DFT results

AlNaSi in Pnma was studied in LAK, where its E_form equals -0.09 eV per atom.
Within r²SCAN+rVV10, indium oxybromide (InOBr) in Pmmn is found to have a magnetic moment of 0.00 μB per atom.